DFT results

1. O2OsP2RuTb2 (P-4m2): r2SCAN meta-GGA nearest neighbours (Tb–O) 2.26 Å, nearest neighbours (Os–P) 2.32 Å, nearest neighbours (Ru–P) 2.32 Å
2. AlMn2W (Fm-3m): r2SCAN meta-GGA nearest neighbours (Mn–Al) 2.65 Å, nearest neighbours (Mn–W) 2.65 Å
3. barium gallate (Cc): r2SCAN meta-GGA nearest neighbours (Ga–O) 1.85 Å, nearest neighbours (Ba–O) 2.57 Å
4. RhTa8 (I4/mmm): r2SCAN meta-GGA nearest neighbours (Ta–Rh) 2.81 Å, nearest neighbours (Ta–Ta) 2.82 Å
5. Ni4Sn13Yb7 (P4/m): r2SCAN meta-GGA nearest neighbours (Ni–Sn) 2.48 Å, nearest neighbours (Sn–Sn) 2.86 Å, nearest neighbours (Yb–Sn) 3.14 Å
6. K2Cd2Ge2O7 (P-31m): r2SCAN meta-GGA nearest neighbours (Ge–O) 1.75 Å, nearest neighbours (Cd–O) 2.32 Å, nearest neighbours (K–O) 2.86 Å
7. AlPt2Zn (P4/mmm): r2SCAN meta-GGA nearest neighbours (Pt–Al) 2.62 Å, nearest neighbours (Pt–Zn) 2.73 Å
8. K2(H6TeO6)(NO3)2·2H2O (P2_1/c): r2SCAN meta-GGA nearest neighbours (H–O) 0.97 Å, nearest neighbours (N–O) 1.24 Å, nearest neighbours (Te–O) 1.92 Å, nearest neighbours (K–O) 2.65 Å
9. AuLaTe (P4/nmm): r2SCAN+rVV10 nearest neighbours (La–Au) 3.15 Å, nearest neighbours (La–Te) 3.27 Å
10. Tl3U3SnS8 (R-3m): r2SCAN+rVV10 nearest neighbours (U–S) 2.72 Å, nearest neighbours (Sn–S) 2.86 Å, nearest neighbours (Tl–S) 3.21 Å
11. MgPt6Ti5 (Immm): r2SCAN meta-GGA nearest neighbours (Ti–Pt) 2.70 Å, nearest neighbours (Mg–Pt) 2.75 Å
12. BiInS2 (P2_1/m): r2SCAN+rVV10 nearest neighbours (In–S) 2.56 Å, nearest neighbours (Bi–S) 2.68 Å
13. C12H19N3O3 (P2_1): r2SCAN+rVV10 nearest neighbours (H–N) 1.01 Å, nearest neighbours (C–H) 1.08 Å, nearest neighbours (C–O) 1.24 Å, nearest neighbours (C–C) 1.39 Å
14. GeO4Po (I4_1/amd): r2SCAN meta-GGA nearest neighbours (Ge–O) 1.75 Å, nearest neighbours (Po–O) 2.28 Å
15. Hf3FePd12 (P4/mmm): r2SCAN meta-GGA nearest neighbours (Fe–Pd) 2.75 Å, nearest neighbours (Pd–Pd) 2.75 Å, nearest neighbours (Hf–Pd) 2.76 Å
16. P2S3TeY6 (C2/m): r2SCAN meta-GGA nearest neighbours (Y–S) 2.70 Å, nearest neighbours (Y–P) 2.77 Å, nearest neighbours (Y–Te) 3.02 Å
17. Ag4AlY (F-43m): r2SCAN meta-GGA nearest neighbours (Ag–Ag) 2.74 Å, nearest neighbours (Ag–Al) 3.21 Å, nearest neighbours (Y–Ag) 3.21 Å
18. CrCs2O12Te3 (R-3m): r2SCAN meta-GGA nearest neighbours (Te–O) 1.88 Å, nearest neighbours (Cr–O) 1.91 Å, nearest neighbours (Cs–O) 3.09 Å
19. Ag2CaF8Rh (P2/m): r2SCAN meta-GGA nearest neighbours (Rh–F) 1.95 Å, nearest neighbours (Ca–F) 2.23 Å, nearest neighbours (Ag–F) 2.25 Å
20. RbNaSn2As2 (P3m1): r2SCAN+rVV10 nearest neighbours (Sn–As) 2.71 Å, nearest neighbours (Na–As) 3.03 Å, nearest neighbours (Rb–As) 3.39 Å
21. Br2Cl4K2Ta (C2/m): r2SCAN+rVV10 nearest neighbours (Ta–Cl) 2.40 Å, nearest neighbours (Ta–Br) 2.59 Å, nearest neighbours (K–Cl) 3.31 Å
22. Br2F6OsRb3 (P-3m1): r2SCAN meta-GGA nearest neighbours (Os–F) 1.89 Å, nearest neighbours (Rb–F) 3.24 Å, nearest neighbours (Rb–Br) 3.35 Å
23. Sc3Zn2Al3 (Cmcm): r2SCAN meta-GGA nearest neighbours (Zn–Al) 2.49 Å, nearest neighbours (Sc–Al) 2.92 Å
24. Zn-kapellasite (Cl2Cu3H6O6Zn): r2SCAN+U+rVV10 nearest neighbours (O–H) 0.97 Å, nearest neighbours (Cu–O) 1.97 Å, nearest neighbours (Zn–O) 2.11 Å, nearest neighbours (H–Cl) 2.29 Å
25. Au5GaSb (P4/mmm): r2SCAN meta-GGA nearest neighbours (Au–Au) 2.89 Å, nearest neighbours (Au–Ga) 2.89 Å, nearest neighbours (Au–Sb) 2.89 Å
26. NaCdPSe4 (I-4): r2SCAN+rVV10 nearest neighbours (P–Se) 2.21 Å, nearest neighbours (Cd–Se) 2.64 Å, nearest neighbours (Na–Se) 2.82 Å
27. AgMg6Rh5 (Cmmm): r2SCAN meta-GGA nearest neighbours (Mg–Rh) 2.64 Å, nearest neighbours (Mg–Ag) 2.74 Å
28. La3Ru2Ga2 (P21/m): r2SCAN meta-GGA nearest neighbours (Ru–Ga) 2.58 Å, nearest neighbours (La–Ru) 2.62 Å, nearest neighbours (La–Ga) 3.08 Å
29. Al2Ni5Si (Pbam): r2SCAN meta-GGA nearest neighbours (Ni–Si) 2.30 Å, nearest neighbours (Ni–Al) 2.42 Å
30. Ba2SrCr2O6 (I4/mmm): r2SCAN+U nearest neighbours (Cr–O) 1.88 Å, nearest neighbours (Sr–O) 2.60 Å, nearest neighbours (Ba–O) 2.74 Å
31. Fe6Ge5Li (R-3m): r2SCAN meta-GGA nearest neighbours (Fe–Fe) 2.48 Å, nearest neighbours (Fe–Ge) 2.48 Å, nearest neighbours (Ge–Ge) 2.55 Å, nearest neighbours (Li–Ge) 2.58 Å
32. MnNb2Si2 (C2/m): r2SCAN meta-GGA nearest neighbours (Mn–Si) 2.27 Å, nearest neighbours (Si–Si) 2.33 Å, nearest neighbours (Nb–Si) 2.58 Å